Within rev-vdW-DF2, the CH2OH adsorbate on Ir(111) precovered with acetylacetonate (acac) at an areal density of 3.1 nm⁻² (1.61 nm² cell, acac: acetylacetonate) (remark: the layer has a lower arrangement that the search missed; the search may have missed a lower arrangement of the layer) is found to have a shortest bond from adsorbate C to surface Ir of 2.08 Å, a shortest bond from adsorbate O to surface Ir of 2.24 Å, a C-H bond length within the adsorbate of 1.09 Å, a C-O bond length within the adsorbate of 1.48 Å and a O-H bond length within the adsorbate of 0.99 Å.